Computed values

triclinic AgBi2NbTe2O10 [P-1, #2] | DFT-HSE06 | theoretical band gap Eg: 3.42 eV
MnUO4 [Cmmm] | DFT-r2SCAN | ⟨γ⟩_Wulff: 0.76 J m⁻² | relative area of the most exposed facet family in the Wulff construction: 41 % | degree of flatness of the equilibrium particle shape: 1.45 | elongation of the Wulff polyhedron: 1.06 | degree of sphericity of the equilibrium crystal habit: 0.87 | ΔEf (5 nm particle): -2.804 eV/atom